First-principles data

Formula, System, Method, Result
"tetragonal (P42/nmc) phase of HfO₂ doped with Ca on 3.12% of cation sites, with 1.56% of the O sites vacant for charge compensation", "epitaxial constraint: polar phase (001), biaxial strain 0%, orientation of lowest energy for this phase, 1 SQS, Hf₃₁CaO₆₃", r2SCAN+rVV10, effective coordination number of Ca 6.5; average bond length of Ca 2.326 Å; effective coordination number of Hf 6.4; average bond length of Hf 2.127 Å; effective coordination number of O 3.2; average bond length of O 2.130 Å
polar orthorhombic (Pca21) Hf0.5Zr0.5O2 with Ca on 3.12% of the cation sites and compensating vacancies on 1.56% of the O sites, "clamped to the polar phase's (111) plane at -3% biaxial strain, in its own lowest orientation, one quasi-random Zr16Hf15CaO63 cell", r2SCAN+rVV10, effective coordination number of Ca 6.1; average bond length of Ca 2.279 Å; effective coordination number of Hf 6.6; average bond length of Hf 2.107 Å; effective coordination number of Zr 6.7; average bond length of Zr 2.122 Å